Computed values

DFT-PBEsol run on MoWN2 (Amm2) finished: bulk modulus = 387 GPa
PET-MAD-S 1.6 (machine-learned potential) run on In2TeS (Pmn2_1) (remark: doubtful: it relaxed to a cell whose proportions differ from the given one's by over 8%) finished: bulk modulus = 25 GPa